Within GGA-PBEsol, zinc-blende InN(110) (7.1 Å film) is found to have an E_vac − E_VBM of 5.32 eV.